HSE06 on r2SCAN geometries predicts that an H atom (neighbours Zn at 1.68 Å (which has 3 O), Ga at 1.69 Å (4 O); nearest O at 2.33 and 2.41 Å) at an O vacancy with one H 2.5 Å away (charge 0; as H on metal; the missing O was bonded to 1 In, 1 Ga and 1 Zn; the metals nearest to the vacant site are In at 2.0 Å, Zn at 2.2 Å, In at 2.6 Å, Ga at 3.1 Å and Zn at 3.1 Å) in amorphous InGaZnO4 of low density (5.24 g/cm³) (remark: not checked against measurements; a learned potential made the glass; this form is never the stable one in HSE06) has an isotropic ¹H hyperfine coupling of 31.7 MHz, a principal ¹H hyperfine value (smallest in size) of 29.5 MHz, a principal ¹H hyperfine value (middle in size) of 30.0 MHz and a principal ¹H hyperfine value (largest in size) of 35.7 MHz. HSE06 on r2SCAN geometries predicts that an H atom (neighbours Zn at 1.68 Å (which has 3 O), Zn at 1.70 Å (3 O); nearest O at 2.69 and 2.73 Å) at an O vacancy holding one H (charge 0; as H on metal; the missing O was bonded to 1 In, 1 Ga and 2 Zn; nearest metals Zn at 1.8 Å, Ga at 1.9 Å, Zn at 2.1 Å, In at 2.6 Å and Zn at 3.3 Å) in amorphous In-Ga-Zn-O (In:Ga:Zn = 4:2:3) (remark: not checked against measurements; a learned potential made the glass; it may ionize in a larger cell; this form is never the stable one in HSE06) has an isotropic ¹H hyperfine coupling of 91 MHz, a principal ¹H hyperfine value (smallest in size) of 88.0 MHz, a principal ¹H hyperfine value (middle in size) of 89.0 MHz and a principal ¹H hyperfine value (largest in size) of 96.0 MHz. HSE06 on r2SCAN geometries predicts that an H atom (neighbours Ga at 1.59 Å (which has 3 O), Ga at 2.19 Å (4 O); nearest O at 2.46 and 2.58 Å) at an O vacancy holding one H (charge 0; as H on metal; the missing O was bonded to 3 Ga; nearest metals Ga at 1.9 Å, Ga at 2.1 Å, Ga at 2.1 Å, Ga at 3.1 Å and Ga at 3.6 Å) in amorphous form of Ga2O3 (remark: not checked against measurements; a learned potential made the glass; this form is never the stable one in HSE06) has an isotropic ¹H hyperfine coupling of 3.6 MHz, a principal ¹H hyperfine value (smallest in size) of 2.6 MHz, a principal ¹H hyperfine value (middle in size) of 3.0 MHz and a principal ¹H hyperfine value (largest in size) of 5.3 MHz. r2SCAN predicts that an H atom (neighbours Zn at 1.75 Å (which has 4 O); nearest O at 2.53 and 2.64 Å; H at 0.922 Å) at an O vacancy holding two H (charge +1; as H2; the missing O was bonded to 2 Ga and 2 Zn; nearest metals Ga at 2.2 Å, Ga at 2.3 Å, Zn at 2.3 Å, Zn at 2.4 Å and Zn at 3.4 Å) in amorphous oxide of Ga and Zn in the atomic ratio 2:1 (remark: not checked against measurements; a learned potential made the glass; this form is never the stable one in HSE06) has an isotropic ¹H hyperfine coupling of 174 MHz, a principal ¹H hyperfine value (smallest in size) of 162 MHz, a principal ¹H hyperfine value (middle in size) of 165 MHz and a principal ¹H hyperfine value (largest in size) of 195 MHz. LAK on r2SCAN geometries predicts that an H atom (neighbours Ga at 1.63 Å (which has 3 O), Ga at 2.03 Å (3 O); nearest O at 2.85 and 2.93 Å) at an O vacancy holding one H (charge 0; as H on metal; the missing O was bonded to 3 Ga; nearest metals Ga at 1.9 Å, Ga at 2.0 Å, Ga at 2.4 Å, Zn at 2.9 Å and Zn at 3.4 Å) in amorphous oxide of Ga and Zn in the atomic ratio 1:1 (remark: not checked against measurements; a learned potential made the glass; it may ionize in a larger cell; this form is never the stable one in HSE06) has an isotropic ¹H hyperfine coupling of -57.5 MHz, a principal ¹H hyperfine value (smallest in size) of -24.8 MHz, a principal ¹H hyperfine value (middle in size) of -73.7 MHz and a principal ¹H hyperfine value (largest in size) of -74.0 MHz. LAK on r2SCAN geometries predicts that an H atom (neighbours Ga at 1.60 Å (which has 3 O), In at 2.06 Å (5 O); nearest O at 2.66 and 2.69 Å) at an O vacancy holding one H (charge 0; as H on metal; the missing O was bonded to 1 In and 2 Ga; nearest metals Ga at 1.7 Å, In at 2.2 Å, Ga at 2.9 Å, Ga at 3.2 Å and Ga at 3.6 Å) in amorphous In-Ga-Zn oxide (In:Ga:Zn = 1:4:1) (remark: not checked against measurements; a learned potential made the glass; it may ionize in a larger cell; this form is never the stable one in HSE06) has an isotropic ¹H hyperfine coupling of 4.2 MHz, a principal ¹H hyperfine value (smallest in size) of 3.1 MHz, a principal ¹H hyperfine value (middle in size) of 3.4 MHz and a principal ¹H hyperfine value (largest in size) of 6.1 MHz. LAK on r2SCAN geometries gives an H atom (neighbours Ga at 1.58 Å (which has 4 O), Zn at 2.09 Å (4 O); nearest O at 2.66 and 2.70 Å) at an O vacancy with one H 3.6 Å away (charge 0; as H on metal; the missing O was bonded to 1 Ga and 3 Zn; the metals nearest to the vacant site are Zn at 1.4 Å, Ga at 1.8 Å, Ga at 3.2 Å, Zn at 3.4 Å and Ga at 3.6 Å) in amorphous In-Ga-Zn oxide (In:Ga:Zn = 1:3:2) (remark: not checked against measurements; a learned potential made the glass; this form is never the stable one in HSE06) an isotropic ¹H hyperfine coupling of 1.2 MHz, a principal ¹H hyperfine value (smallest in size) of 0.3 MHz, a principal ¹H hyperfine value (middle in size) of 0.4 MHz and a principal ¹H hyperfine value (largest in size) of 2.8 MHz. LAK on r2SCAN geometries predicts that an H that isn't a hydroxyl's at an O vacancy holding one H (charge 0; with one electron trapped on metals) in amorphous oxide of In and Zn in the atomic ratio 1:2 (remark: not checked against measurements; a learned potential made the glass; such forms are almost never the stable ones; most sites may ionize in a larger cell) has an isotropic ¹H hyperfine coupling (mean over 9 sites) of 29 MHz, an isotropic ¹H hyperfine coupling (lowest of 9 sites) of 9.0 MHz, an isotropic ¹H hyperfine coupling (highest of 9 sites) of 112 MHz and a scatter (1σ) of the isotropic ¹H hyperfine coupling (over 9 sites) of 33 MHz.